DFT results

derived from AMSET without the carriers' screening of phonons (r2SCAN's bands fitted to HSE06's, with spin-orbit coupling), and from the phonons' Boltzmann equation (r2SCAN) gives Cu2HfSe3 (No. 12) (temperature: 300) a peak figure of merit with holes at 900 K for the lattice scaled from 300 K of 1.27.

r2SCAN+U predicts that BeMnO2 (I-42d) (temperature: 300) has a share of the heat-carrying phonons' scattering that is by four-phonon collisions at 300 K by the Boltzmann equation in r2SCAN+U of 5.6 % and a free path beyond which half of the heat is carried at 300 K by the Boltzmann equation in r2SCAN+U of 100.7 nm.

r2SCAN+rVV10 predicts that As3Cd3GeHg3S12Tl(02-21) surface (No. 146) has a surface energy of 0.5 J/m2.

an optimally tuned hybrid with spin-orbit coupling gives BrIPd (No. 19) a computed band gap of 2.1 eV.

DFT-r2SCAN gives RbSc5Te8(20-1) surface (No. 12) a surface energy of 0.2 J/m2.

DFT-r2SCAN gives GaSiTi (No. 63) (spin-orbit: if heavy) a phonon-limited resistivity at 300 K along the best direction of 16.39 μΩ cm, a ratio of the highest to the lowest resistivity by direction of 1.94, a phonon-limited resistivity at 77 K by Ziman's formula in r2SCAN, with any correction for spin-orbit coupling of 2.06 μΩ cm, a rise of the phonon-limited resistivity with temperature at 300 K in r2SCAN, with any correction for spin-orbit coupling of 0.394 % per K, a Drude lifetime of the electrons at 300 K in r2SCAN, with any correction for spin-orbit coupling of 11.8 fs and a plasma energy in r2SCAN, with any correction for spin-orbit coupling of 4.55 eV.

DFT-r2SCAN gives PPb (No. 107) a net moment of 0.0 μB/atom.

DFT-r2SCAN predicts that Al2BaPd2 (No. 139) has a computed band gap of 0.0 eV.